Calculated properties

orthorhombic C₁₀H₁₀CoI [No. 63] by r2SCAN+rVV10 -> E_above_hull 163 meV atom⁻¹, cohesive energy (E_coh) 4.86 eV per atom, density ρ 2.22 g/cm^3, energy of formation including the spin-orbit interaction 0.000 eV per atom
orthorhombic TaMo₃B₂C₂ [No. 38] by r²SCAN -> centre of gravity of the occupied C 2p states with respect to the Fermi energy -4.98 eV
ScAs [P63/mmc] by r²SCAN -> DOS at EF 0.12 per eV per atom
monoclinic Ba₂SrCaO₄ [No. 10] by HSE -> computed electronic band gap 3.75 eV
orthorhombic Rh₅Ir₃ [No. 25] by r²SCAN -> intensity reflection coefficient at 450 nm 78 %, intensity reflection coefficient at 550 nm 81 %, intensity reflection coefficient at 633 nm 80 %, intensity reflection coefficient at 650 nm 80 %
monoclinic Ge₂Ta₂O₈(SO₄) [No. 9] by r²SCAN -> mh* (∥ c) 3.6 mₑ, effective mass of holes in the b direction 7.1 mₑ
monoclinic RbFeTe₂ [No. 15] by r2SCAN+rVV10 -> conduction-band effective mass 2.70 mₑ
MgVPt6 [P4/mmm] by r²SCAN -> bulk modulus K 231 GPa